Computed values

zinc-blende GaP, Sr-for-Ga substitution, each chemical potential set to the energy per atom of the pure element / HSE06 (remark: not converged with the cell's size; not checked against measurements) / formation energy with Fermi level at valence band top (charge +1): 1.82 eV
wurtzite BeO [P6₃mc, no. 186], Sc-for-Be substitution, under the most favourable growth conditions for the dopant, Δμ_Sc = -0.91 eV and Δμ_Be = -0.12 eV relative to the elemental phases / r²SCAN with HSE06 band edges (remark: not converged with the cell's size; not checked against measurements) / formation energy with Fermi level at valence band top (charge +1): -1.97 eV / formation energy with Fermi level at valence band top (charge 0): 5.02 eV / formation energy with Fermi level at valence band top (charge -1): 13.55 eV / formation energy with Fermi level at valence band top (charge -2): 22.35 eV / formation energy with Fermi level in mid gap: 2.81 eV
tetragonal MgZnSe₂ [P4̄m2, no. 115], Rh-for-Zn substitution, ordered alloy, under the most favorable growth conditions for the defect, Δμ_Rh = -0.05 eV and Δμ_Zn = -0.82 eV relative to the elemental phases / r²SCAN+rVV10 with HSE06 band edges (remark: not checked against measurements) / formation energy with Fermi level at valence band top (charge +2): 0.96 eV / formation energy with Fermi level at valence band top (charge +1): 1.13 eV / formation energy with Fermi level at valence band top (charge 0): 1.84 eV / formation energy with Fermi level at valence band top (charge -1): 4.09 eV / formation energy with Fermi level at valence band top (charge -2): 7.41 eV / formation energy with Fermi level in mid gap: 1.84 eV
2H-WSe₂, interstitial B, under the most favourable growth conditions for the dopant, Δμ_B = -0.1 eV relative to the elemental phase / r²SCAN+rVV10 with HSE06 band edges (remark: a lower state may be missing; not checked against measurements) / formation energy with Fermi level at valence band top (charge -2): 5.62 eV
cubic GaAl₃P₄ [P4̄3m, no. 215], Gd-for-Al substitution, ordered alloy, under the most favorable growth conditions for the defect, Δμ_Gd = -2.64 eV and Δμ_Al = -0.44 eV relative to the elemental phases / r²SCAN with HSE06 band edges (remark: the defect may not keep this charge in a larger cell; the guest's 4f shell is frozen; not checked against measurements) / formation energy with Fermi level at valence band top (charge +1): 2.79 eV / formation energy with Fermi level at valence band top (charge -1): 5.17 eV
α-AlF₃, C-for-Al substitution, each chemical potential set to the energy per atom of the pure element / HSE06 (remark: an unsure finite-size correction; not checked against measurements) / formation energy with Fermi level at valence band top (charge -5): 58.49 eV
tetragonal GaAlSb₂ [P4̄m2, no. 115], interstitial Ar, ordered alloy, at the chemical-potential limit that minimizes the defect formation energy, μ_Ar = 0 eV referenced to the element / r²SCAN+rVV10 with HSE06 band edges (remark: a lower state may be missing; not checked against measurements) / formation energy with Fermi level at valence band top (charge 0): 3.07 eV / formation energy with Fermi level in mid gap: 3.07 eV
hafnon (HfSiO₄), Ba-for-Si substitution, under the most favourable growth conditions for the dopant, Δμ_Ba = -5.95 eV and Δμ_Si = -7.1 eV relative to the elemental phases / r²SCAN with HSE06 band edges + a polaron self-interaction correction (remark: not converged with the cell's size; not checked against measurements) / formation energy with Fermi level at valence band top (charge -1): 11.63 eV
tetragonal InAlP₂ [P4̄m2, no. 115], Rh-for-Al substitution, under the most favourable growth conditions for the dopant, Δμ_Rh = -1.3 eV and Δμ_Al = -1.03 eV relative to the elemental phases / r²SCAN with HSE06 band edges (remark: not checked against measurements) / formation energy with Fermi level at valence band top (charge +2): 1.68 eV / formation energy with Fermi level at valence band top (charge -1): 3.64 eV / formation energy with Fermi level at valence band top (charge -2): 5.59 eV / formation energy with Fermi level at valence band top (charge -3): 8.30 eV
cubic InAl₃P₄ [P4̄3m, no. 215], C-for-In substitution, ordered alloy, under the most favorable growth conditions for the defect, Δμ_C = 0 eV and Δμ_In = -0.76 eV relative to the elemental phases / r²SCAN with HSE06 band edges (remark: not checked against measurements) / formation energy with Fermi level at valence band top (charge +1): 2.44 eV / formation energy with Fermi level at valence band top (charge 0): 4.04 eV / formation energy with Fermi level at valence band top (charge -1): 5.84 eV / formation energy with Fermi level in mid gap: 3.65 eV
monoclinic Al₇BN₈ [Cm, no. 8], Nb-for-Al substitution, ordered alloy, 4-fold N-coordinated 4b site, mean host bond length 1.90 Å, optimal growth conditions for incorporation on this site, μ(Nb) = -0.81 eV and μ(Al) = -1.41 eV with respect to the elements / r²SCAN with HSE06 band edges (remark: the host itself is unstable; the chemical potentials are unsure; not checked against measurements) / formation energy with Fermi level at valence band top (charge +2): -3.44 eV / formation energy with Fermi level at valence band top (charge +1): -0.49 eV / formation energy with Fermi level at valence band top (charge 0): 3.08 eV / formation energy with Fermi level at valence band top (charge -1): 7.32 eV / formation energy with Fermi level at valence band top (charge -2): 12.01 eV / formation energy with Fermi level at valence band top (charge -3): 17.16 eV
zircon (ZrSiO₄), K-for-Si substitution, under the most favourable growth conditions for the dopant, Δμ_K = -2.85 eV and Δμ_Si = -7.11 eV relative to the elemental phases / r²SCAN with HSE06 band edges + a polaron self-interaction correction (remark: not converged with the cell's size; not checked against measurements) / formation energy with Fermi level at valence band top (charge -2): 13.40 eV
zinc-blende CdTe [F-43m], Na on Cd's site, in the growth that favours it most, with chemical potentials relative to the elements of -1.68 eV for Na and -0.97 eV for Cd / r²SCAN+rVV10 with HSE06 band edges (remark: not checked against measurements) / formation energy with Fermi level at valence band top (charge 0): 1.26 eV / formation energy with Fermi level at valence band top (charge -1): 1.43 eV / formation energy with Fermi level in mid gap: 0.64 eV
orthorhombic Ta₃N₅, K-for-Ta substitution, occupying 8f with 6 N neighbours averaging 2.09 Å, pure elements as chemical-potential references / HSE06 (remark: a lower state may be missing; a hybrid suits this metal reservoir poorly; not checked against measurements) / formation energy with Fermi level at valence band top (charge -4): 14.64 eV
bixbyite La₂O₃, interstitial Na, under the most favourable growth conditions for the dopant, Δμ_Na = 0 eV relative to the elemental phase / r²SCAN with HSE06 band edges (remark: a lower state may be missing; not checked against measurements) / formation energy with Fermi level at valence band top (charge +1): -2.53 eV / formation energy with Fermi level in mid gap: -0.07 eV
zinc-blende AlSb, Ba-for-Al substitution, each chemical potential set to the energy per atom of the pure element / HSE06 (remark: not converged with the cell's size; not checked against measurements) / formation energy with Fermi level at valence band top (charge +1): 0.90 eV
cubic MgZn₃Se₄ [P4̄3m, no. 215], interstitial Mo, ordered alloy, at the chemical-potential limit that minimizes the defect formation energy, μ_Mo = 0 eV referenced to the element / r²SCAN with HSE06 band edges (remark: a lower state may be missing; not checked against measurements) / formation energy with Fermi level at valence band top (charge +2): 1.07 eV / formation energy with Fermi level at valence band top (charge +1): 2.53 eV / formation energy with Fermi level at valence band top (charge 0): 4.76 eV / formation energy with Fermi level at valence band top (charge -1): 7.54 eV / formation energy with Fermi level at valence band top (charge -2): 10.98 eV / formation energy with Fermi level in mid gap: 3.71 eV
MgAl₂O₄ spinel [Fd3̄m, no. 227], Pt-for-Mg substitution, under the most favourable growth conditions for the dopant, Δμ_Pt = 0 eV and Δμ_Mg = -5.14 eV relative to the elemental phases / r²SCAN with HSE06 band edges (remark: not checked against measurements) / formation energy with Fermi level at valence band top (charge +2): -0.66 eV / formation energy with Fermi level at valence band top (charge +1): 0.54 eV / formation energy with Fermi level at valence band top (charge 0): 3.65 eV / formation energy with Fermi level at valence band top (charge -1): 8.20 eV / formation energy with Fermi level at valence band top (charge -2): 13.15 eV / formation energy with Fermi level in mid gap: 3.65 eV
luzonite-type Ga₃AlAs₄, Rh-for-Ga substitution, ordered alloy, under the most favorable growth conditions for the defect, Δμ_Rh = -1.3 eV and Δμ_Ga = -0.68 eV relative to the elemental phases / r²SCAN with HSE06 band edges (remark: not checked against measurements) / formation energy with Fermi level at valence band top (charge +2): 1.99 eV / formation energy with Fermi level at valence band top (charge +1): 2.12 eV / formation energy with Fermi level at valence band top (charge 0): 2.60 eV / formation energy with Fermi level at valence band top (charge -1): 3.46 eV / formation energy with Fermi level at valence band top (charge -2): 5.11 eV / formation energy with Fermi level in mid gap: 2.60 eV
paraguanajuatite (Bi₂Se₃), Ni-for-Bi substitution, under the most favourable growth conditions for the dopant, Δμ_Ni = -0.5 eV and Δμ_Bi = -0.67 eV relative to the elemental phases / r²SCAN+rVV10 with HSE06 band edges (remark: not checked against measurements) / formation energy with Fermi level at valence band top (charge -1): 1.38 eV / formation energy with Fermi level at valence band top (charge -3): 3.75 eV / formation energy with Fermi level in mid gap: 0.98 eV
antimonselite (Sb₂Se₃), interstitial Cl, under the most favourable growth conditions for the dopant, Δμ_Cl = -1.25 eV relative to the elemental phase / r²SCAN+rVV10 with HSE06 band edges (remark: a lower state may be missing; the guest may have taken a host atom's site; not converged with the cell's size; not checked against measurements) / formation energy with Fermi level at valence band top (charge +3): -0.22 eV / formation energy with Fermi level at valence band top (charge +1): 0.52 eV
orthorhombic Sb₂S₃, Ga-for-Sb substitution, substituting at Wyckoff site 4c with 5 S around it at a mean 2.70 Å, best-case growth environment for doping, Ga at -1.25 eV and Sb at 0 eV versus their elemental reservoirs / r²SCAN+rVV10 with HSE06 band edges (remark: a lower state may be missing; not checked against measurements) / formation energy with Fermi level at valence band top (charge -1): 2.48 eV / formation energy with Fermi level at valence band top (charge -2): 3.84 eV
HfZrO₄ [P2₁, no. 4], Se-for-O substitution, ordered alloy, 2a site coordinated by 2 Zr, 1 Hf and 1 O at an average distance of 2.21 Å, under the growth conditions most favorable for this defect, Δμ_Se = -0.21 eV and Δμ_O = -3.46 eV relative to the elemental phases / r²SCAN with HSE06 band edges (remark: not checked against measurements) / formation energy with Fermi level at valence band top (charge +3): -1.49 eV / formation energy with Fermi level at valence band top (charge +2): -0.55 eV / formation energy with Fermi level at valence band top (charge +1): 1.58 eV / formation energy with Fermi level at valence band top (charge 0): 3.49 eV / formation energy with Fermi level in mid gap: 3.49 eV
cubic Ga₇AlAs₈ [F4̄3m, no. 216], interstitial Ti, ordered alloy, at the chemical-potential limit that minimizes the defect formation energy, μ_Ti = -1.32 eV referenced to the element / r²SCAN with HSE06 band edges (remark: a lower state may be missing; an unsure finite-size correction; not checked against measurements) / formation energy with Fermi level at valence band top (charge +4): 1.62 eV
cubic Mg₃CdTe₄ [P4̄3m, no. 215], Ti-for-Mg substitution, ordered alloy, under the most favorable growth conditions for the defect, Δμ_Ti = -0.69 eV and Δμ_Mg = -1.02 eV relative to the elemental phases / r²SCAN+rVV10 with HSE06 band edges (remark: not checked against measurements) / formation energy with Fermi level at valence band top (charge +2): -0.90 eV / formation energy with Fermi level at valence band top (charge +1): -0.33 eV / formation energy with Fermi level at valence band top (charge 0): 0.99 eV / formation energy with Fermi level at valence band top (charge -1): 4.24 eV / formation energy with Fermi level at valence band top (charge -2): 7.15 eV / formation energy with Fermi level in mid gap: 0.99 eV
1T-HfS2 [P-3m1], interstitial Cl, with the pure elements as reservoirs / HSE06 (remark: a lower state may be missing; the guest may have taken a host atom's site; not checked against measurements) / formation energy with Fermi level at valence band top (charge +1): 0.07 eV
triclinic Ge₄Se₃S [P1̄, no. 2], K-for-Ge substitution, an ordered alloy, on the 2i site with 1 S + 2 Se neighbours at a mean 2.53 Å, with chemical potentials relative to the elements of 0 eV for K and 0 eV for Ge / r²SCAN+rVV10 with HSE06 band edges + a hydrogenic model with r²SCAN's band mass (remark: not checked against measurements) / formation energy with Fermi level at valence band top (charge 0): -1.33 eV
rhombohedral YOF [R-3m], interstitial Li, in the growth that favours it most, with chemical potentials relative to the elements of -0.17 eV for Li / r²SCAN with HSE06 band edges (remark: a lower state may be missing; not checked against measurements) / formation energy with Fermi level at valence band top (charge +1): -3.65 eV / formation energy with Fermi level in mid gap: -0.33 eV
cubic Ga₃AlP₄ [P4̄3m, no. 215], C-for-P substitution, ordered alloy, under the most favorable growth conditions for the defect, Δμ_C = 0 eV and Δμ_P = -1.05 eV relative to the elemental phases / r²SCAN with HSE06 band edges + a hydrogenic model with r²SCAN's band mass (remark: not checked against measurements) / formation energy with Fermi level at valence band top (charge 0): 2.27 eV
cubic InAl₃As₄ [P4̄3m, no. 215], Au-for-In substitution, ordered alloy, under the most favorable growth conditions for the defect, Δμ_Au = 0 eV and Δμ_In = -0.7 eV relative to the elemental phases / r²SCAN with HSE06 band edges (remark: not checked against measurements) / formation energy with Fermi level at valence band top (charge -1): 2.51 eV / formation energy with Fermi level at valence band top (charge -2): 3.71 eV / formation energy with Fermi level in mid gap: 1.43 eV
monoclinic As₂Se₃ [P2₁/c, no. 14], interstitial Au, under the most favourable growth conditions for the dopant, Δμ_Au = -0.04 eV relative to the elemental phase / r²SCAN+rVV10 with HSE06 band edges (remark: a lower state may be missing; not checked against measurements) / formation energy with Fermi level at valence band top (charge +2): -0.26 eV / formation energy with Fermi level at valence band top (charge +1): -0.12 eV / formation energy with Fermi level at valence band top (charge 0): 1.65 eV / formation energy with Fermi level at valence band top (charge -1): 2.78 eV / formation energy with Fermi level in mid gap: 0.88 eV
sapphire (Al₂O₃), interstitial Si, under the most favourable growth conditions for the dopant, Δμ_Si = 0 eV relative to the elemental phase / r²SCAN with HSE06 band edges (remark: a lower state may be missing; not checked against measurements) / formation energy with Fermi level at valence band top (charge -4): 40.27 eV